* Rh4CuAl5 (space group #123), (001) plane strained biaxially by -1.2%: r2SCAN strain energy 4.172 meV/atom, half-trace of the in-plane stress tensor (compression negative) -4.234 GPa